## SnTiBa2O6 (#123), under biaxial strain of -2.4% in the (100) plane, other dimensions fixed
PBE results
remark: doubtful
electron effective mass m*: 0.68 m_0

## GaScYN3 (#156)
GLLB-SC results
electron effective mass m*: 0.44 m_0

## Cs4SnGeBr12 (R-3m), +1.12% shear strain between [1-100] and [0001]
PBEsol results
electron effective mass m*: 0.37 m_0

## Sn2S3Se (P3m1), -1% biaxial strain in the (0001) plane
optB88-vdW results
electron effective mass m*: 0.35 m_0

## ordered Na0.5Li0.5S (#156), (0001)-plane biaxial strain: +0.5%
PBE results
electron effective mass m*: 0.49 m_0

## ordered PbS0.25Se0.25Te0.5 (#6)
LDA results
remark: doubtful: the gap is so narrow that the bands may be inverted
electron effective mass m*: 0.14 m_0

## ordered BaZr0.5Ti0.5O3 (#123), (001)-plane biaxial strain: -1%
PW91 results
electron effective mass m*: 0.63 m_0

## ordered Mg0.375Zn0.625S (#6)
r2SCAN results
electron effective mass m*: 0.23 m_0

## YScAl2N4 (C2/m)
PBEsol results
remark: doubtful
electron effective mass m*: 0.33 m_0

## ordered Ge1.5Sn1.5N4 (#174)
PBEsol results
electron effective mass m*: 0.17 m_0

## ordered LiTa0.5Nb0.5O3 (#146), (0001)-plane biaxial strain: +1.6%
LAK results
remark: doubtful
electron effective mass m*: 1.83 m_0

## Cd3TeO6 (P21/c), -3% biaxial strain in the (010) plane
PBEsol results
electron effective mass m*: 0.18 m_0

## ordered Ge0.9Si0.1 (#160)
PW91 results
remark: doubtful
electron effective mass m*: 0.12 m_0

## ordered Sn0.5Ge0.5Se0.25S0.5Te0.25 (#6), uniaxially strained by +1.6% along [001]
LDA results
electron effective mass m*: 0.44 m_0

## MoCaPb2O6 (#225)
PBE results
electron effective mass m*: 0.73 m_0

## V3Bi3N8 (#6), uniaxially strained by -1.2% along [100]
PBE results
remark: doubtful
electron effective mass m*: 0.68 m_0